First-principles data

rhombohedral Ba2LaNbO6 (R-3), +1.6% (0001) biaxial strain / r2SCAN / static permittivity 56.5 [experiment: unstrained BaLa0.5Nb0.5O3 (alloy): static permittivity 45 (ceramic, microwave frequency)]
CdMg3ZnS2Te3 (Cm), -0.8% biaxial strain in the (001) plane / r2SCAN / static permittivity 8.6